1. Im-3m Ta(110) on Pm-3m HfIr3(110): r²SCAN+rVV10 work of separation 5.89 J/m², shortest distance across 2.53 Å, contact potential 0.33 eV
2. Co2FeGa(100)/cubic lead titanate (100) junction: r²SCAN+rVV10 (remark: this method failed a lab check: work of separation) work of separation 2.89 J/m²
3. P-421m BaS3(101) on R-3m KTbS2(0001): r²SCAN+rVV10 work of separation 0.59 J/m², shortest distance across 3.01 Å, interface dipole 3.02 eV
4. zinc cyanamide (110)/hexagonal gallium nitride (10-10) junction: r²SCAN+rVV10 work of separation 1.29 J/m², shortest distance across 1.99 Å, interface dipole 0.18 eV